Computed values

PW91 predicts that BaRu2As2 in I4/mmm (at 20 GPa) has a D(E) averaged from about 0.2 eV below to about 0.2 eV above EF of 0.380 states/eV per atom.
GGA-PBEsol gives indium (In) in #221 a D(E) averaged from about 0.2 eV below to about 0.2 eV above EF of 0.531 states/eV per atom, an average vF of 13.45 10⁵ m/s, a stiffness matrix element C11 of 98.03 GPa, a stiffness matrix element C12 of 12.40 GPa and a stiffness matrix element C44 of -6.05 GPa.
PBE+D3(BJ) gives Al2B2Sb3P in P-6m2 a D(E) averaged from about 0.2 eV below to about 0.2 eV above EF of 0.403 states/eV per atom.
r2SCAN meta-GGA gives TiWN2 in #187 (at 4 GPa) a D(E) averaged from about 0.2 eV below to about 0.2 eV above EF of 0.402 states/eV per atom and an average vF of 2.292 10⁵ m/s.